Simulation summary

RPBE predicts that the (100) face of WScC2 (Fd-3m, no. 227) has a ΔE_H (RPBE) of -0.37 eV.
RPBE predicts that the (010) face of SnHgAg2TeS3 (Cm, no. 8) (remark: relaxed again to a volume 11% larger than its try's) has a ΔE_H (RPBE) of 0.20 eV.